Crystal & Space group & Method & Density of states within about 0.4 eV of the Fermi level [states/eV per atom] \\
\hline
calcium lanthanum indium oxide (CaLa$_2$InO) & P2/m & r2SCAN & 0.545 \\
Pt-Mg compound Pt$_2$Mg$_3$ & C2/m & r2SCAN & 0.357 \\